First-principles data

Calculations on a neutral In_{Rh} center in tetragonal RhIn6 (P4/mmm) (28-atom cell, Rh-rich) with HSE (remark: doubtful: it includes the strain energy of another functional's geometry) yield a defect formation energy of 2.31 eV.

Calculations on a neutral Cu interstitial in InAl7P5As3 (Cm) (32-atom cell, from the pure elements) with LDA (remark: doubtful: it includes the strain energy of another functional's geometry) yield a defect formation energy of 1.99 eV.

Calculations on a neutral V_{La} center (site 2 of 3) in monoclinic La5Ti2O12 (C2/m) (38-atom cell, from the pure elements) with AM05 (remark: doubtful: it includes the strain energy of another functional's geometry) yield a defect formation energy of 14.20 eV.

Calculations on a neutral Zr-on-Hf antisite (site 1 of 6) in Hf6Zr2C3N5 (Cm) (48-atom cell, from the pure elements) with r²SCAN yield a defect formation energy of -0.16 eV.

Calculations on a neutral V_{Ge} center (3-fold site) in trigonal Pt3Pd3Ge2Si (P3) (27-atom cell, from the pure elements) with optB88-vdW (remark: doubtful: it includes the strain energy of another functional's geometry) yield a defect formation energy of 1.73 eV.

Calculations on a neutral Zn vacancy (site 3 of 3) in Ca2Au3Zn4Al (P-4m2) (30-atom cell, from the pure elements) with optB88-vdW (remark: doubtful: it includes the strain energy of another functional's geometry) yield a defect formation energy of 0.55 eV.

With HSE, we obtain for a neutral V_{Cr} center in tetragonal KCr4O8 (I4/m) (26-atom cell, from the pure elements) (remark: doubtful: it includes the strain energy of another functional's geometry) a defect formation energy of 8.76 eV.

With r²SCAN+SOC, we obtain for a neutral Ge_{Rh} center in tetragonal LaRh2GaGe (I4mm) (25-atom cell, from the pure elements) (remark: doubtful: it includes the strain energy of another functional's geometry) a defect formation energy of 1.91 eV.